Computed values

Q: What does HSE06 give for P2S3 [P21/c]?
A: The theoretical direct gap Eg^dir is 3.20 eV and the theoretical band gap including spin-orbit coupling is 3.14 eV.

Q: What does HSE06 give for AuCu2F6 [C2/c, #15]?
A: The theoretical direct gap Eg^dir is 3.01 eV and the theoretical band gap including spin-orbit coupling is 2.68 eV.

Task: estimate the r2SCAN+U result for Cu2K2RbF7 [I4/mmm, #139].
Answer: theoretical direct gap Eg^dir 1.89 eV

Q: What does HSE06 give for C7H9LiO9S [P-1, #2]?
A: The theoretical direct gap Eg^dir is 4.01 eV and the theoretical band gap including spin-orbit coupling is 4.01 eV.